Computed values

Sn3Si2Ge (I-4m2) by PBEsol -> volume per atom 27.3 Å³ per atom